Computed values

TlBa6Bi5Cl30 (P-1) was studied in HSEsol, where its magnetic moment equals 0.00 μB per atom.
Within r2SCAN meta-GGA, rhombohedral Zr₄O₃ (R-3m, no. 166) is found to have a magnetic moment of 0.00 μB per atom.
Within r²SCAN+rVV10, orthorhombic ZrCl₄ (P2₁2₁2, no. 18) is found to have a magnetic moment of 0.00 μB per atom.
Zr2MoO7 (P21/c) was studied in r2SCAN meta-GGA, where its magnetic moment equals 0.00 μB per atom.